[LAK on r2SCAN geometries] low-density non-crystalline InGaZnO4 (mass density 5.24 g/cm³), O atom (bonded to 3 In; 3.76 Å from the defect) at an O vacancy (charge +2; the missing O was bonded to 2 In and 1 Zn; nearest metals In at 2.0 Å, In at 2.1 Å, Zn at 2.3 Å, Ga at 3.1 Å and Zn at 3.2 Å) (remark: such values missed their lab check; a learned potential made the glass; includes a lasting rearrangement of the glass): quadrupole coupling C_Q of ¹⁷O = 3.48 MHz
[HSE06 on r2SCAN geometries] amorphous In-Ga-Zn-O (In:Ga:Zn = 2:1:1), O atom (bonded to 2 In and 1 Ga; to 3 In and 1 Ga without the defect; 3.45 Å from the defect) at interstitial H (charge +1; as a hydroxyl; nearest metals Ga at 2.3 Å, Zn at 2.5 Å, In at 2.7 Å, Ga at 2.7 Å and Zn at 2.8 Å) (remark: such values missed their lab check; a learned potential made the glass): quadrupole coupling C_Q of ¹⁷O = -2.46 MHz
[DFT-r2SCAN] a-Ga2O3, O atom (bonded to 3 Ga at 1.80 to 2.14 Å) (the higher in coupling of 2 such), quenched sample no. 4, free of defects (remark: such values missed their lab check; a learned potential made the glass): quadrupole coupling C_Q of ¹⁷O = 5.41 MHz, field-gradient asymmetry η = 0.48
[LAK on r2SCAN geometries] amorphous In-Ga-Zn oxide (In:Ga:Zn = 2:1:2), O atom (bonded to 2 In and 1 Ga; to 2 In and 2 Ga without the defect; 2.58 Å from the defect) at an O vacancy holding one H (charge -1; as H on metal; the missing O was bonded to 1 In, 1 Ga and 2 Zn; nearest metals Ga at 1.5 Å, In at 1.9 Å, Zn at 2.2 Å, In at 3.0 Å and In at 3.6 Å) (remark: such values missed their lab check; a learned potential made the glass; metals trap two of the electrons, and in HSE06 such forms are almost never as stable as charge +1): quadrupole coupling C_Q of ¹⁷O = 4.03 MHz